Calculated properties

According to CCSD(T)//ωB97X-D3(BJ), the gas-phase ion-pair formation e⁻ + TiCp(NH2)2 → TiCp(NH2)⁺ + NH2⁻ + e⁻ (remark: not checked against measurements) has a thermodynamic energy threshold E_thr at 0 K of 9.34 eV.
According to rev-vdW-DF2, an ordered monolayer of the phosphonic acid C12H27O3P (R-PO(OH)2 → RPO3H* + ½ H2, R = dodecyl) on unmodified platinum (111) (grafting density 5 molecules/nm², 1 per simulation cell) (remark: not checked against measurements; includes a rearrangement of the surface) has a SAM formation energy per molecule vs the unfunctionalized surface and gas-phase precursor (negative if exothermic) of -1.70 eV and a SAM formation energy per area vs the unfunctionalized surface and gas-phase precursor (favorable when negative) of -8.5 eV/nm².